DFT results

[GeF2(OH)3]⁻(aq), trigonal bipyramidal, S = 0; B3LYP-D4/C-PCM with 12 explicit outer waters; mean Ge–F bond distance: 1.875 angstrom; mean germanium–oxygen distance for coordinated OH⁻: 1.795 angstrom; number of solute–H···OH₂ hydrogen bonds to the outer waters: 2; number of hydrogen bonds accepted from outer-sphere water molecules: 5